Simulation summary

Task: estimate the DD-RSH-CAM result for Zn on Zr's site in ZrO2 in P42/nmc (remark: this charge state isn't settled).
Answer: shortest Zn–O separation, defect charge -2 2.04 angstrom and magnitude of the Zn displacement from its lattice site for defect charge -2 0.00 angstrom

Q: What does DD-RSH-CAM give for Zn on Zr's site in HfZrO4 in Cmmm?
A: The shortest Zn–O separation, defect charge +3 is 1.86 angstrom, the magnitude of the Zn displacement from its lattice site for defect charge +3 is 1.49 angstrom, the shortest Zn–O separation, defect charge +2 is 1.88 angstrom, the magnitude of the Zn displacement from its lattice site for defect charge +2 is 1.18 angstrom, the shortest Zn–O separation, defect charge -1 is 2.08 angstrom and the magnitude of the Zn displacement from its lattice site for defect charge -1 is 0.13 angstrom.